Simulation summary

otherwise Cl-covered Si(001) with a (2×1) reconstruction, reaction PH2C(CH3)3(g) → PHC(CH3)3* + H* (dissociative adsorption) at the two atoms of one dimer (bare Si and bare Si), surface cell area 2.36 nm² by transition-state theory on RPBE//r2SCAN+rVV10 (remark: r2SCAN+rVV10 missed its lab check on barriers) → log10 of the rate constant in s⁻¹ from the adsorbed state at 400 °C 7.5, log10 of the rate constant in s⁻¹ from the adsorbed state at 600 °C 8.7, log10 of the rate constant in s⁻¹ from the adsorbed state at 800 °C 9.6, log10 of the rate constant in s⁻¹ from the adsorbed state at 1000 °C 10.1